Formula & Space group & System & Theory & max. displacement of host atoms [angstrom] \\
\hline
ordered Hf$_{0.75}$Zr$_{0.25}$O$_{2}$ & I$\bar{4}$2m & neutral O vacancy (VO) (4-fold site), 24-atom cell & GGA-PBEsol & 0.109 \\
wurtzite copper iodide & P6$_{3}$mc & neutral I interstitial (I$_{i}$), 36-atom cell & GGA-PBEsol & 2.639 \\